At the r²SCAN level, O<sub>As</sub> in Ga<sub>7</sub>AlAs<sub>8</sub> (F-43m) (site 16e of an ordered alloy, neighbours 1×Al and 3×Ga, ⟨d⟩ = 2.45 Å) shows a QTAIM charge of the O atom with the defect in the +1 charge state of -1.47 e and a QTAIM charge of the O atom with the defect in the -1 charge state of -1.51 e. According to LAK on r2SCAN geometries, an O atom (bonded to 3 In; 2.83 Å from the defect) at interstitial H (charge -1; as H on metal; nearest metals Zn at 1.9 Å, In at 2.0 Å, Zn at 2.1 Å, Zn at 2.8 Å and In at 3.3 Å) in amorphous In-Zn oxide (In:Zn = 2:1) (remark: such values missed their lab check; a learned potential made the glass; usually not the lowest form at this charge) has a nuclear quadrupole coupling constant C_Q of ¹⁷O of 3.35 MHz. According to TASK, substitutional In on an Si site near the amorphous SiO<sub>2</sub>/amorphous InGaZnO<sub>4</sub> interface (2.1 Å from interface 1 in a-SiO<sub>2</sub>, coordinated by 4 O) (remark: one site in one model; shallow levels aren't counted; includes a wider rearrangement of the stack; its depth differs with its charge) has a most stable defect charge state with the Fermi energy at the amorphous InGaZnO<sub>4</sub> valence-band edge of 1 e and a stable charge state with the Fermi level at the conduction band minimum of a-InGaZnO<sub>4</sub> of -1 e. According to HSE06 on r2SCAN geometries, an O atom (bonded to 2 Ga and 1 Zn; 3.83 Å from the defect) at an O vacancy (charge 0; the missing O was bonded to 2 Ga and 1 Zn; nearest metals Zn at 1.6 Å, Ga at 1.7 Å, Ga at 1.7 Å, Ga at 3.2 Å and Ga at 3.7 Å) in amorphous Ga-Zn-O with Ga:Zn = 5:1 (remark: such values missed their lab check; a learned potential made the glass) has a nuclear quadrupole coupling constant C_Q of ¹⁷O of 5.55 MHz. At the r2SCAN ΔSCF on r2SCAN+rVV10 geometries level, an N atom (in C8H20N2Si; bonded to 2 C and Si, and to Ru of the surface) of reacted SiH2(NEt2)2 (split into C8H20N2Si (on O and Ru) and 2 × H (on Ru)) on 0.25 ML O(hcp)/Ru(0001)-(2×2) (areal coverage of 0.57 per square nanometer) (remark: its lab check passed, but had no case like this; other products may be lower) shows a N 1s binding energy (referenced to the Fermi level, calibrated to one measured line) of 398.49 eV. According to r²SCAN, W<sub>i</sub> in magnesium aluminium oxide spinel (remark: the guest may have taken a host atom's site) has a QTAIM charge of the W atom with the defect in the +6 charge state of 3.20 e and a QTAIM charge of the W atom with the defect in the +5 charge state of 2.82 e. At the HSE06 on r2SCAN geometries level, a Ga atom (bonded to 4 O; 3.33 Å from the defect) at an O vacancy (charge 0; the missing O was bonded to 1 Ga and 2 Zn; nearest metals Zn at 1.6 Å, Ga at 1.6 Å, Zn at 2.1 Å, Zn at 3.3 Å and Ga at 3.3 Å) in amorphous In-Ga-Zn oxide (In:Ga:Zn = 1:1:2) (remark: such values missed their lab check; a learned potential made the glass; includes a lasting rearrangement of the glass; the sign means little, as η is near 1) shows a ⁷¹Ga quadrupole coupling constant (C_Q) of 7.5 MHz. According to DD-r2SCAN, Au<sub>Sn</sub> in rutile tin(IV) oxide (μ<sub>tot</sub>(q = +1) = 0 μB, μ<sub>tot</sub>(q = 0) = 1 μB) has a mass-weighted structural difference ΔQ = (Σ m<sub>i</sub> ΔR_i²)^½ between charge states +1 and 0 of 1.78 amu^½ Å and a maximum displacement of any atom between the q = +1 and q = 0 geometries of 0.20 Å. At the r²SCAN level, an O atom (bonded to 1 Ga and 2 Zn; 2.73 Å from the defect) at an O vacancy holding one H (charge -1; as H on metal; the missing O was bonded to 1 Ga and 3 Zn; nearest metals Zn at 1.8 Å, Zn at 1.9 Å, Ga at 2.3 Å, Zn at 2.4 Å and Zn at 3.3 Å) in amorphous Ga-Zn-O with Ga:Zn = 1:2 (remark: not checked against measurements; a learned potential made the glass; metals trap two of the electrons, and in HSE06 such forms are almost never as stable as charge +1; includes a lasting rearrangement of the glass; without the cell's charged background, about 0.2 eV higher per unit of positive charge; with the core hole its sign may differ) shows an initial-state ΔBE(O 1s) vs. the O mean in the defect-free film of -0.03 eV and an O 1s BE shift (initial state only, same atom, defective minus pristine) of 0.08 eV. According to ωB97M-V/SMD//B3LYP-D4, the cleavage of the Si–O bond by H<sub>3</sub>PO<sub>4</sub> in water for the SiF<sub>3</sub>-OSiH<sub>3</sub> cluster model of SiO<sub>2</sub> (with 6 extra explicit water molecules and 1 M etchant, via an associative route) (remark: this method missed its lab check) has a gas-phase electronic component of the free-energy barrier at 25 °C of 40.2 kJ mol⁻¹, an implicit solvation contribution to the free energy barrier at 25 °C of -3.8 kJ mol⁻¹, a zero-point energy contribution to the Gibbs free energy of activation at 25 °C of 3.3 kJ mol⁻¹, a thermal correction to ΔH‡ at 25 °C (ZPE not included) of -3.2 kJ mol⁻¹ and a -TΔS term in the Gibbs free energy barrier at 25 °C of 6.0 kJ mol⁻¹. According to binary-encounter-Bethe (BEB) theory on G0W0 levels//ωB97X-D3(BJ), gaseous BMe2Br (name: bromodimethylborane) (remark: not checked against measurements) has an energy of the electron-impact ionisation cross-section maximum of 67 eV. According to r2SCAN+rVV10, the band of the O-H stretch of weakly hydrogen-bonded OH bonded to Si (the higher in wavenumber of 2 such; 2 modes per cell) at the reacting site before the step Ge-O-H* + HfCl4 → Ge-O-HfCl3* + HCl (earlier: GeCl4 binds at O-H and loses Cl as HCl, then H2O replaces the grafted group's Cl with OH, releasing HCl (three times)) on α-cristobalite SiO<sub>2</sub>(101) slab bearing 4.9 single silanols (≡Si-OH) per square nanometer of surface (simulation cell of 1.6 nm²) (remark: such values missed their lab check in r2SCAN+rVV10) has a mean harmonic wavenumber weighted by IR intensity of 3764 cm⁻¹ and a harmonic frequency with H replaced by D of 2742 cm⁻¹.